A surface Hf atom (bonded to 6 O, and to O of the adsorbate; 1.6 Å below the adsorbate-free surface's top heavy atom) beside the adsorbed product of the step O-Sn(NMe2)3* + H2O → O-Sn(NMe2)2(OH)* + HNMe2 (earlier: Sn(NMe2)4 binds at O-H and loses NMe2 as HNMe2) on hydroxylated monoclinic HfO2(-111), with 2.3 terminal OH and 2.3 bridging OH per nm² (coverage 0.76 per nm²) was studied in r²SCAN+rVV10 (remark: the product may have lower forms), where its d_min(Hf–O) equals 2.02 angstrom, its Hf-O bond length (max) equals 2.24 angstrom and its surface–adsorbate Hf–O bond length equals 2.18 angstrom.